Formula; Symmetry; Case; Theory; Remark; Result
Hf2Te; C2/m; +1% biaxial strain in the (001) plane; r2SCAN; -; "density of states within about 0.4 eV of the Fermi energy 0.664 states/eV per atom; strain energy 2.393 meV atom⁻¹; half-trace of the in-plane stress tensor (compression negative) 1.595 GPa"
Fe3GeO4; I-42m; -; HSE06; "not the ground state; doubtful: it includes the strain energy of another functional's geometry"; formation energy from the elements -1.06 eV per atom
K2NiPbO4; P2/m; spins alternating (100) planes; HSE06; -; net magnetization 0.00 μB per atom
Mo3Co2NiSi3; P3m1; -; HSE06; -; theoretical band gap 0.00 eV